Calculated properties

[GGA-PBEsol] individual Bi adatom at the Zn(0001) B-step with triangular microfacets (remark: the same calculation in r2SCAN+rVV10 missed its lab check on barriers; the adatom is metastable, as it's lower once it enters or rearranges the surface): upper-terrace surface diffusion activation energy, hop mechanism = 0.052 eV, activation energy for adatom hopping along the foot of the step = 0.324 eV, E_a for step descent by hopping (initial state at the upper step edge) = 0.763 eV, excess energy of the hop-down transition state over the terrace-hop transition state = 0.020 eV